Simulation summary

Q: What does PBE0-D3(BJ)//ωB97X-D3(BJ) give for the gas-phase dissociation Ge(iPr)Cl3 → Ge(iPr)Cl2 + Cl (remark: not checked against measurements)?
A: The bond dissociation energy (BDE) at 0 K is 3.95 eV.

Q: What does DFT (r2SCAN) give for a vacancy of O next to a vacancy of O in alpha-Al2O3 [R-3c] (charge +2, atom: Al with 4 O at 1.82 to 1.96 Å, 1.9 Å from the defect) (remark: the vacancy's electrons may be shared out unevenly)?
A: The net Bader charge on Al in the ground state is 1.79 e and the Bader charge difference Δq of Al (defective minus pristine crystal) is -0.72 e.

Task: estimate the PBEsol on r2SCAN geometries result for Ni on Hf's site in HfN [Fm-3m] (rich limits set by the pure elements or spontaneous vacancies, ignoring other compounds) (remark: not checked against measurements).
Answer: Ni impurity formation energy in the Hf-rich limit, referenced to bulk Ni 3.03 eV and Ni impurity formation energy in the N-rich limit, referenced to bulk Ni 1.13 eV

Task: estimate the DFT (LDA) result for monoclinic (P21/c) HfO2 with Y on 6.25% of the cation sites and compensating vacancies on 1.56% of the O sites (clamped to the polar phase's (001) plane at +1% biaxial strain, in its own lowest orientation, one quasi-random Hf30Y2O63 cell) (remark: not checked against measurements).
Answer: short lattice constant of the pseudocubic cell 5.042 angstrom, intermediate pseudocubic lattice constant 5.190 angstrom and longest pseudocubic lattice parameter 5.246 angstrom

Task: estimate the r2SCAN on r2SCAN+rVV10 geometries result for a surface Hf atom (bonded to 7 O; 1.6 Å below the adsorbate-free surface's top heavy atom) beside reacted SiMe3Cl (split into C3H9Si (on O) and Cl (on Hf)) on hydroxylated m-HfO2(-111) slab with 2.3 singly coordinated and 2.3 bridge-bonded OH groups per nm² of surface (adsorbed at a surface density of 0.76 × 10¹⁴ per cm²) (remark: other products may be lower).
Answer: Hf Bader charge (ground state) 2.69 e and q_Bader(Hf) with the core hole (hole charge included) 2.84 e

Q: What does HSE06 on r2SCAN geometries (VASP) give for Cu in an interstitial site at the intrinsic (111) stacking fault in InAs [F-43m, #216] (+1 charge state, referenced to its preferred bulk site on the energetically favored side of the polar fault) (remark: not checked against measurements; uncertain by about 0.005 eV from the potential step across the fault)?
A: The E_site (0.3 Å from the fault midplane toward the anion face, neighbors: 3 As) is 0.002 eV.

Task: estimate the harmonic transition-state theory on RPBE//rev-vdW-DF2 result for CH3N(CH)CHCHNCH3* → CH3NCHCH* + CH3NCH* on Co/Si-terminated CoSi(100).
Answer: log₁₀ of the forward rate constant k_f (s⁻¹) at 200 °C -2.1, log₁₀ of the forward rate constant k_f (s⁻¹) at 300 °C 0.5, log₁₀ of the forward rate constant k_f (s⁻¹) at 400 °C 2.3 and log₁₀(k_−1/s⁻¹), reverse step, per site with θ = 1 for each reacting adsorbate, T = 300 °C -3.3

Q: What does r2SCAN+rVV10 give for the reaction H2Se(g) → SeH* + H* (dissociative adsorption) at the two atoms of one dimer (bare Si and bare Si) on otherwise Cl-covered Si(001)-2×1 (2.36 nm² cell)?
A: The ΔZPE‡ (transition state minus adsorbed state) is -0.07 eV, the ZPE correction to the transition state energy, referenced to the separated reactants is 0.02 eV, the ΔZPE_ads before reaction is 0.08 eV and the ZPE contribution to the overall reaction energy, from the separated reactants to the product is 0.08 eV.

Task: estimate the ωB97X-D3(BJ) result for gaseous InF3(SMe2)⁺ (doublet, in loosely held pieces, cation of: (dimethyl sulfide)trifluoroindium).
Answer: zero point energy (ZPE) 2.229 eV

Task: estimate the HSE06 (partly with r2SCAN force constants) + T-matrix and Boltzmann transport result for the boron interstitial (B_i) in beta-Si3N4 [P63/m, #176] (charge state +1, free-carrier scattering neglected, defect concentration 1 × 10²⁰ cm⁻³, T = 300 K, RTA) (remark: the same calculation in r2SCAN missed its lab check on dopants that give free carriers; the defect's scattering is probably a little low; this method makes the pure crystal's conductivity far too high).
Answer: frequency at which the cumulative κ_L reaches 50% of its total 3.4 THz and phonon MFP Λ at κ_cum/κ_L = 50% 410 nm

Q: What does HSE06 on r2SCAN+rVV10 geometries give for the 180° polarization domain wall on the (100) plane of orthorhombic Hf0.5Zr0.5O2 (space group No. 29, Pca2_1) (with the tetragonal pattern reversed and the polar layers in register, cations ordered in planes that alternate along a) (remark: not checked against measurements)?
A: The calculated band-gap energy (of a single domain, on the supercell's k-mesh) is 5.73 eV, the calculated band-gap energy (with the walls, on the supercell's k-mesh) is 5.75 eV, the ΔE_VBM relative to a single domain is -0.03 eV and the CBM relative to the single-domain CBM is -0.02 eV.

Task: estimate the DFT-PBEsol result for Zn-doped anatase TiO2 with 2 Zn substituting for Ti and 2 oxygen vacancies per 8 formula units (minimum-energy configuration among those examined, symmetry P21, at zero applied stress, ideal anatase axes ordered a ≤ b) (remark: not checked against measurements; the anatase cell is probably only metastable; the anatase cell is partly reconstructed; an anion lies between two sites, so this means little; includes local shifts around the defects).
Answer: average polar displacement of Ti along a 0.000 angstrom, mean Ti polar displacement ⟨u_b⟩ 0.000 angstrom, average c-axis polar displacement of titanium atoms 0.016 angstrom and ionic polarisation (point-charge model, formal valences) 9.4 μC/cm²

Q: What does ωB97X-D3(BJ) give for gaseous POI2 (name: diiodooxophosphorus)?
A: The P–O distance is 1.470 angstrom, the distance from the phosphorus centre to a ligand iodine atom is 2.417 angstrom, the I–P–I angle is 106 ° and the I-P-O bond angle is 114 °.

Q: What does DFT (r2SCAN) give for a Ga atom (bonded to 5 O; to 6 O without the defect; 3.44 Å from the defect) at interstitial H (charge -1; as H on metal; nearest metals Ga at 1.6 Å, Ga at 2.0 Å, Ga at 2.4 Å, In at 3.1 Å and Ga at 3.2 Å) in amorphous In-Ga oxide (In:Ga = 1:5) (remark: such values missed their lab check; a learned potential made the glass; usually not the lowest form at this charge)?
A: The ⁷¹Ga quadrupole coupling C_Q (eQV_zz/h) is 25.3 MHz and the quadrupolar asymmetry is 0.56.

Task: estimate the harmonic transition-state theory on r2SCAN+rVV10//rev-vdW-DF2 result for the decomposition of chemisorbed or physisorbed CH2NCCH to surface-bound CHCNCH and H on Al/Co-terminated CoAl(110) (remark: the same calculation in rev-vdW-DF2 missed its lab check on barriers; the slab's lower magnetic state isn't used).
Answer: log₁₀ of the forward rate constant k_f (s⁻¹) at 200 °C 10.8, log₁₀ of the forward rate constant k_f (s⁻¹) at 300 °C 11.3, log₁₀ of the forward rate constant k_f (s⁻¹) at 400 °C 11.6, log₁₀(k_−1/s⁻¹), reverse step, per site with θ = 1 for each reacting adsorbate, T = 300 °C 4.6 and log10 of the reaction probability per gas-surface collision at 300 °C 0.0

Q: What does r2SCAN with HSE06 band edges give for a palladium atom occupying a germanium lattice site (Pd_Ge) in zinc blende Ge0.5Si0.5 [F-43m, #216] (optimal growth conditions for doping, Pd at -1.02 eV and Ge at 0 eV on a chemical-potential scale where the pure elements are 0) (remark: the defect may not keep this charge in a larger cell; not checked against measurements)?
A: The ΔE_f(q = -3) with the Fermi energy at the VBM is 5.58 eV.

Q: What does DFT-PBEsol give for a single Ru adatom on 1 ML pseudomorphic Pd/Mo(110) (remark: not checked against measurements; the added element's arrangement is assumed)?
A: The activation energy for adatom hopping along the easiest direction is 0.587 eV and the adatom–substrate atom exchange barrier is 0.665 eV.

Q: What does HSE06 ΔSCF on r2SCAN+rVV10 geometries give for an Al atom (in CH3Al; bonded to C, and to 2 O of the surface) of the adsorbed product of the step AlMe2* → AlMe* + Me* (earlier: AlMe3 monomer dissociates at its bond to Me) on pristine am-InGaZnO4 surface (adsorbed at a surface density of 0.86 × 10¹⁴ per cm²) (remark: its lab check passed, but had no case like this; one small patch, and a learned potential made the glass; its calibration, in a metal, may not carry over; the product may have lower forms)?
A: The Al 2p3/2 core-electron binding energy (CEBE) from the adsorbate-free substrate's vacuum level on a scale anchored to one measured line is 79.54 eV.

Task: estimate the ωB97X-D3(BJ) result for gaseous ReO3H⁻ (doublet, anion of: hydridotrioxorhenium).
Answer: zero point energy (ZPE) 0.413 eV, lowest harmonic vibrational frequency 190 1/cm and ω_max (harmonic) 2123 1/cm

Task: estimate the r2SCAN-D4//PBE0-D3(BJ) result for the gas-phase reaction Hf(NHMe)(NMe2)3 → Hf(NMe2)3 + NHMe (remark: not checked against measurements).
Answer: bond dissociation enthalpy at 298 K 385.2 kJ mol⁻¹

Task: estimate the DFT (LDA) result for polar o-ZrO2 with 6.25% of the cations replaced by Y and 1.56% of the O sites left vacant as compensation (no applied stress, one SQS realization with cell contents Zr30Y2O63).
Answer: lattice parameter a 5.220 angstrom, b 5.032 angstrom and unit-cell parameter c 5.060 angstrom

Task: estimate the r2SCAN+rVV10 result for the reaction Al(CH3)3(g) + H* → Al(CH3)2* + CH4(g) (exchange with a surface group; the molecule's C atom bonds to the surface group's H atom, and the rest of the molecule stays on the surface) at a surface N atom on H-covered GaN(000-1) (H on three top atoms in four, 1.05 nm² cell) (remark: not checked against measurements).
Answer: energy of adsorption before reaction, with negative values for bound states -2.31 eV, E_rxn (separated products vs. separated reactants) -1.68 eV, energy of the adsorbed products relative to the separated reactants, before desorption -1.88 eV and ΔE_des of the gaseous product 0.20 eV

Task: estimate the harmonic transition-state theory on optB88-vdW//rev-vdW-DF2 result for AlF* + H* -> Al* + HF* on NiAl(110) (Al/Ni termination) (remark: the same calculation in rev-vdW-DF2 missed its lab check on barriers; no saddle was found on the path).
Answer: common logarithm of the rate constant of the forward reaction in s⁻¹ per site, at 200 °C and unit coverages -11.7, common logarithm of the rate constant of the forward reaction in s⁻¹ per site, at 300 °C and unit coverages -7.0 and common logarithm of the rate constant of the forward reaction in s⁻¹ per site, at 400 °C and unit coverages -3.7

Q: What does r2SCAN with semicore states give for a Zn atom (bonded to 4 O at 1.97 to 2.06 Å) in amorphous In-Ga-Zn-O (In:Ga:Zn = 5:1:3) (defect-free quenched configuration #3) (remark: such values missed their lab check; a learned potential made the glass)?
A: The ⁶⁷Zn quadrupole coupling C_Q (eQV_zz/h) is 10.6 MHz.